crystal, space group, system, theory, surface energy [J/m2], experiment
wurtzite zinc(II) selenide(10-10), P63mc, d_slab = 7.0 Å, r2SCAN, 0.4, "ZnSe (F-43m): surface energy = 0.6 J/m² ((110) face, fracture energy, fracture experiments)"